DFT results

Compound & System & Functional & H-F distance at the transition state (a bond that the reaction forms) [Å] & Ti-O distance at the transition state (a bond that the reaction forms) [Å] & O-H distance at the transition state (a bond that the reaction breaks) [Å] & Ti-F distance at the transition state (a bond that the reaction breaks) [Å] & Lower bound on the transition state's imaginary frequency [cm-1] \\
\hline
anatase TiO2(001) with a terminal hydroxyl coverage of 4.7 OH/nm² & reaction O-TiF3* + H2O → O-TiF2(OH)* + HF (co-reactant's ligand exchange; following O-H* + TiF4 → O-TiF3* + HF; the grafted Ti is bonded to one O and one OH of the surface), 1.28 nm² simulation cell & r²SCAN+rVV10 & 1.04 & 1.91 & 1.31 & 3.58 & 62 \\